According to HSE06, a (11-20) slab of RuNi2Cu2 in R-3m, No. 166 (8.9 Å film) has an electronic density of states near the Fermi level (within about 0.2 eV) of 0.491 states/eV per atom.

At the PBEsol level, CaY2Ru in P4/mmm, No. 123 shows an electronic density of states near the Fermi level (within about 0.2 eV) of 0.731 states/eV per atom, a polycrystalline shear modulus in the Voigt-Reuss-Hill approximation of 23.81 GPa, a Hill-averaged Young's modulus of 61.41 GPa, a c11 of 132.2 GPa, a c12 of 11.45 GPa and a c13 of 24.01 GPa.

According to MS-B86bl, a (11-20) slab of InAu2Sb in P-6m2, No. 187 (4.3 Å film) (remark: doubtful) has an electronic density of states near the Fermi level (within about 0.2 eV) of 0.592 states/eV per atom.

At the HSE03 level, Co2Hf3Si4 in C2/m, No. 12 shows an electronic density of states near the Fermi level (within about 0.2 eV) of 0.392 states/eV per atom.

According to LDA, a (110) slab of ScTiNi2 in P4/mmm, No. 123 (6.4 Å film) has an electronic density of states near the Fermi level (within about 0.2 eV) of 0.813 states/eV per atom.

According to HISS, a (100) film of Y2GaSi2 (about 8 Å thick (on the ordered crystal's own axes), with La for the outermost Y) has an electronic density of states near the Fermi level (within about 0.2 eV) of 0.446 states/eV per atom.

According to r2SCAN, a (100) slab of HfAg3 in P4/nmm, No. 129 (6.4 Å film) has an electronic density of states near the Fermi level (within about 0.2 eV) of 0.548 states/eV per atom.

According to HSE06, a (110) slab of Ti2TaFe in P4/mmm, No. 123 (12.6 Å film) has an electronic density of states near the Fermi level (within about 0.2 eV) of 0.550 states/eV per atom.